Calculated properties

[HISS] Zn_Al point defect close to the interface of amorphous Al2O3 on amorphous InGaZn4O7, at a depth of 5.1 Å in amorphous Al2O3 from interface 2, 5-fold coordinated by O (remark: one site in one model; a metastable level in HSE06; includes a wider rearrangement of the stack; involves a charge at which the stack's own anions bond to each other; not converged with the cell's size; the same calculation in HSE06 missed its lab check): thermodynamic transition level ε(+1/0) relative to the valence band maximum of amorphous InGaZn4O7 = 2.86 eV
[r²SCAN] O-deficient site (V_O) with added S close to the a-HfO2/a-InGaZn4O7 interface, within non-crystalline HfO2, 0.2 Å from interface no. 1 (remark: one site in one model; a metastable level in HSE06; the defect moves or rebonds away from this site; includes a wider rearrangement of the stack; an unsure charge correction; its depth differs with its charge; the same calculation in HSE06 missed its lab check): thermodynamic transition level ε(+5/+4) relative to the valence band maximum of amorphous InGaZn4O7 = 0.83 eV